Calculated properties

| Compound | Case | Functional | Remark | Detachment energy of one atom to an isolated adatom [eV] |
|---|---|---|---|---|
| Ag_6 on 2D hexagonal BN (monolayer) | lowest-energy structure found, unreacted with the surface | r2SCAN+rVV10 | this method missed its lab check; the program warned about an electronic state | 2.34 |
| Al_6/hydroxylated α-Al₂O₃(0001) with 15.3 μ-OH per nm² | lowest-energy structure found, unreacted with the surface | rev-vdW-DF2 | the same calculation in r2SCAN+rVV10 missed its lab check; may include a change of the surface itself; rests on an intact structure that is metastable against reacting with the surface | 1.62 |
| a 3-atom Au cluster on bare ZrN(100) | lowest form found, unreacted with the surface | PBEsol | the same calculation in r2SCAN+rVV10 missed its lab check; the program warned about an electronic state | 0.06 |
| Mo_5 on fully CH₃-terminated Si(111) (one CH₃ on each top Si atom) | lowest-energy structure found, unreacted with the surface | PBEsol | the same calculation in r2SCAN+rVV10 missed its lab check; an atom lies within the surface; may include a change of the surface itself; includes the cost of raising sunken adatoms to the surface; rests on an intact structure that is metastable against reacting with the surface | 1.69 |
| Al_5 cluster on low-cristobalite SiO₂(101) with 4.9 single silanol groups per square nanometre | lowest-energy structure found, unreacted with the surface | PBEsol | the same calculation in r2SCAN+rVV10 missed its lab check; may include a change of the surface itself; rests on an intact structure that is metastable against reacting with the surface | 2.08 |
| a 3-atom Ru cluster on monolayer WS2 | lowest form found, unreacted with the surface | PBEsol | the same calculation in r2SCAN+rVV10 missed its lab check; rests on an intact structure that is metastable against reacting with the surface | 2.15 |
| cluster of 6 W atoms on the bare GaN(10-10) surface | lowest-energy structure found, unreacted with the surface | r2SCAN+rVV10 | this method missed its lab check; a larger cell may hold a lower, longer shape; rests on an intact structure that is metastable against reacting with the surface; the program warned about an electronic state; the flat form isn't level | 2.58 |
| cluster of 4 Ru atoms on the bare TiC(100) surface | lowest-energy structure found, unreacted with the surface | r2SCAN+rVV10 | this method missed its lab check; a much lower form may have been missed; rests on an intact structure that is metastable against reacting with the surface | 2.42 |